Computed values

Compound & Space group & Case & Method & Remark & Result \\
\hline
Pb4Bi3Fe2Cr3O16 & C2 & temperature: 300 & Boltzmann equation in PET-OMat, on a structure that the potential relaxed and DFT didn't & without scattering by spins & mean phonon thermal conductivity κ$_{ph}$ at 300 K from the Peierls-Boltzmann equation with a learned interatomic potential 0.86 W/(m K); κ$_{L}$ along the highest-κ$_{L}$ direction (BTE, MLIP, 300 K) 1.05 W/(m K); Boltzmann-transport lattice thermal conductivity κ$_{l}$ along the poorest-conducting direction at 300 K from a machine-learned force field 0.60 W/(m K); lattice thermal conductivity anisotropy ratio κ$_{max}$/κ$_{min}$ at 300 K (BTE, machine-learned potential) 1.76; isotopically pure mean κ$_{L}$ at 300 K (MLIP, BTE) 0.86 W/(m K); a-axis lattice thermal conductivity at 300 K (BTE, machine-learned potential) 1.05 W/(m K) \\
Pb$_{2}$Dy$_{2}$O$_{7}$ & Fd-3m & - & HSE & 4f levels left out & calculated lowest direct bandgap 2.29 eV; calculated band-gap energy (incl. SOC) 2.25 eV \\